With r²SCAN, we obtain for YNi3Si (space group P4mm, tetragonal) a ħω_p (intraband, unscreened) of 4.42 eV, a minimum principal-axis bare plasma energy ħω_p,min of 4.27 eV, a lowest plasmon energy of 15.91 eV, a Q_LSP (−ε′/ε″) at 633 nm of 0.42, a solar-weighted absorptance of an optically thick sample of 35 % and a fraction of daylight transmitted by a 10-nm-thick film of 25 %. Calculations on MnCoRh2 (space group P4/mmm) with r²SCAN yield a ħω_p (intraband, unscreened) of 5.55 eV, a minimum principal-axis bare plasma energy ħω_p,min of 5.35 eV, a Q_LSP (−ε′/ε″) at 633 nm of 0.18, a solar-weighted absorptance of an optically thick sample of 38 %, a fraction of daylight transmitted by a 10-nm-thick film of 19 % and a hyperbolic window width of 0.00 eV. With r²SCAN, we obtain for ScMg3Pd2 (space group Pmc2_1, orthorhombic) a ħω_p (intraband, unscreened) of 4.40 eV, a minimum principal-axis bare plasma energy ħω_p,min of 3.92 eV, a lowest plasmon energy of 10.85 eV, a Q_LSP (−ε′/ε″) at 633 nm of 0.79, a solar-weighted absorptance of an optically thick sample of 30 % and a fraction of daylight transmitted by a 10-nm-thick film of 31 %. With r²SCAN, we obtain for Ni2AlSi3 (space group C2221) a ħω_p (intraband, unscreened) of 4.73 eV, a minimum principal-axis bare plasma energy ħω_p,min of 3.35 eV, a lowest plasmon energy of 19.79 eV, a solar-weighted absorptance of an optically thick sample of 48 %, a fraction of daylight transmitted by a 10-nm-thick film of 24 % and a hyperbolic window width of 0.00 eV. Calculations on V2CrRh (space group P4/mmm, tetragonal) with r²SCAN yield a ħω_p (intraband, unscreened) of 3.76 eV, a minimum principal-axis bare plasma energy ħω_p,min of 3.45 eV, a lowest plasmon energy of 10.53 eV, a solar-weighted absorptance of an optically thick sample of 38 %, a fraction of daylight transmitted by a 10-nm-thick film of 14 % and a hyperbolic window width of 0.00 eV. With r²SCAN, we obtain for Sc2ZrRh3Ge3 (space group Amm2, orthorhombic) a ħω_p (intraband, unscreened) of 3.79 eV, a minimum principal-axis bare plasma energy ħω_p,min of 1.77 eV, a lowest plasmon energy of 17.00 eV, a solar-weighted absorptance of an optically thick sample of 46 %, a fraction of daylight transmitted by a 10-nm-thick film of 26 % and a hyperbolic window width of 0.43 eV. With r²SCAN, we obtain for Y6AuIn5 (space group Cmmm, orthorhombic) a ħω_p (intraband, unscreened) of 2.92 eV, a minimum principal-axis bare plasma energy ħω_p,min of 2.86 eV, a lowest plasmon energy of 12.24 eV, a Q_LSP (−ε′/ε″) at 633 nm of 0.10, a solar-weighted absorptance of an optically thick sample of 42 % and a fraction of daylight transmitted by a 10-nm-thick film of 22 %. With r²SCAN, we obtain for SrAg3Sn (space group Cm) a ħω_p (intraband, unscreened) of 3.96 eV, a minimum principal-axis bare plasma energy ħω_p,min of 3.55 eV, a lowest plasmon energy of 8.64 eV, a Q_LSP (−ε′/ε″) at 633 nm of 0.17, a solar-weighted absorptance of an optically thick sample of 40 % and a fraction of daylight transmitted by a 10-nm-thick film of 22 %. With r²SCAN, we obtain for Hf2Ni2Ga (space group Cmmm, orthorhombic) a ħω_p (intraband, unscreened) of 4.71 eV, a minimum principal-axis bare plasma energy ħω_p,min of 3.21 eV, a lowest plasmon energy of 15.57 eV, a solar-weighted absorptance of an optically thick sample of 41 %, a fraction of daylight transmitted by a 10-nm-thick film of 29 % and a hyperbolic window width of 0.00 eV. With r²SCAN, we obtain for tetragonal Mo2B (space group I4/mcm) a ħω_p (intraband, unscreened) of 5.83 eV, a minimum principal-axis bare plasma energy ħω_p,min of 5.57 eV, a solar-weighted absorptance of an optically thick sample of 39 %, a fraction of daylight transmitted by a 10-nm-thick film of 15 %, a hyperbolic window width of 0.00 eV and a mean ε2 over 800–2500 nm (interband only, no Drude term) of 31. Calculations on Ba2RhIn2 (space group C2/m, monoclinic) with r²SCAN yield a ħω_p (intraband, unscreened) of 2.73 eV, a minimum principal-axis bare plasma energy ħω_p,min of 1.99 eV, a lowest plasmon energy of 9.88 eV, a Q_LSP (−ε′/ε″) at 633 nm of 0.26, a solar-weighted absorptance of an optically thick sample of 45 % and a fraction of daylight transmitted by a 10-nm-thick film of 36 %. Calculations on ordered CaIn0.75Al0.25 (space group P4/mmm, tetragonal) with r²SCAN yield a ħω_p (intraband, unscreened) of 5.89 eV, a minimum principal-axis bare plasma energy ħω_p,min of 5.59 eV, a lowest plasmon energy of 10.84 eV, a Q_LSP (−ε′/ε″) at 633 nm of 0.76, a solar-weighted absorptance of an optically thick sample of 33 % and a fraction of daylight transmitted by a 10-nm-thick film of 36 %. Calculations on Pt2Zn (space group C2/m, monoclinic) with r²SCAN yield a ħω_p (intraband, unscreened) of 4.60 eV, a minimum principal-axis bare plasma energy ħω_p,min of 4.30 eV, a lowest plasmon energy of 22.30 eV, a Q_LSP (−ε′/ε″) at 633 nm of 0.05, a solar-weighted absorptance of an optically thick sample of 36 % and a fraction of daylight transmitted by a 10-nm-thick film of 18 %. Calculations on La4Zn2InAl (space group R-3m, rhombohedral) with r²SCAN yield a ħω_p (intraband, unscreened) of 2.57 eV, a minimum principal-axis bare plasma energy ħω_p,min of 2.41 eV, a lowest plasmon energy of 11.69 eV, a Q_LSP (−ε′/ε″) at 633 nm of 0.08, a solar-weighted absorptance of an optically thick sample of 40 % and a fraction of daylight transmitted by a 10-nm-thick film of 19 %. Calculations on Y3Pt2CuIn3 (space group P-62m, hexagonal) with r²SCAN yield a ħω_p (intraband, unscreened) of 4.09 eV, a minimum principal-axis bare plasma energy ħω_p,min of 3.16 eV, a lowest plasmon energy of 13.22 eV, a Q_LSP (−ε′/ε″) at 633 nm of 0.06, a solar-weighted absorptance of an optically thick sample of 43 % and a fraction of daylight transmitted by a 10-nm-thick film of 25 %. With r²SCAN, we obtain for CaSc4Cu5 (space group P4/mmm, tetragonal) a ħω_p (intraband, unscreened) of 4.49 eV, a minimum principal-axis bare plasma energy ħω_p,min of 3.14 eV, a lowest plasmon energy of 12.48 eV, a Q_LSP (−ε′/ε″) at 633 nm of 0.51, a solar-weighted absorptance of an optically thick sample of 38 % and a fraction of daylight transmitted by a 10-nm-thick film of 53 %.